First-principles data

[r²SCAN+rVV10] Tl(0001) deposited on Ta-terminated 211 MAX-structured Ta2AlC(0001): ideal work of separation = 2.30 J/m², metal–substrate work of adhesion Wa (not exceeding 2σ_metal) = 0.94 J/m², contact angle θ = 0 deg, interfacial distance = 2.56 Å
[r²SCAN+rVV10] ZnSiAs2(100)/CaTiO3(010) junction: ideal work of separation = 0.47 J/m², minimum interfacial distance = 1.90 Å, interface dipole potential = 3.12 eV
[r²SCAN+rVV10] NiAl(110) deposited on Ca-terminated orthorhombic perovskite-structured CaZrO3(010) (remark: this method failed a lab check: a work of adhesion's change between two substrates): ideal work of separation = 1.25 J/m², metal–substrate work of adhesion Wa (not exceeding 2σ_metal) = 1.25 J/m², contact angle θ = 112 deg
[r²SCAN+rVV10] YB12(100)/Sr2ZnN2(001) junction (remark: this method failed a lab check: work of separation): ideal work of separation = 2.53 J/m²
[r²SCAN+rVV10] Al(001) on PtSi(111) (MnP structure) (remark: this method failed its lab check): ideal work of separation = 2.43 J/m², metal–substrate work of adhesion Wa (not exceeding 2σ_metal) = 2.39 J/m², contact angle θ = 0 deg
[r²SCAN+rVV10] I4/mcm Hf2Si(101) on Fd-3m La2Hf2O7(110) (remark: this method failed a lab check: work of separation): ideal work of separation = 1.26 J/m²
[r²SCAN+rVV10] Cmc21 Si2N2O(110) on Pmc21 InGaN2(010) [wurtzite (10-10)]: ideal work of separation = 1.87 J/m², minimum interfacial distance = 1.75 Å, interface dipole potential = 0.65 eV
[r²SCAN+rVV10] P21/m MoTe2(001) on F-43m CdTe(110) (remark: this method failed a lab check: work of separation): ideal work of separation = 0.24 J/m²
[r²SCAN+rVV10] Au(111) deposited on lithium metasilicate-structured Li2SiO3(100) (remark: this method failed a lab check: a work of adhesion's change between two substrates): ideal work of separation = 0.51 J/m², metal–substrate work of adhesion Wa (not exceeding 2σ_metal) = 0.51 J/m², contact angle θ = 126 deg
[r²SCAN+rVV10] Mn5Ge3(0001)/Sb2Te2Se(0001) junction (remark: this method failed a lab check: work of separation): ideal work of separation = 1.01 J/m²
[r²SCAN+rVV10] CuAu(101) deposited on TaN-terminated ε-Fe2N-structured Ta2N(11−21): ideal work of separation = 3.13 J/m², metal–substrate work of adhesion Wa (not exceeding 2σ_metal) = 2.81 J/m², contact angle θ = 0 deg, interfacial distance = 2.28 Å
[r²SCAN+rVV10] In(110)/La2SiO5(10-1) junction (remark: this method failed a lab check: work of separation): ideal work of separation = 0.56 J/m²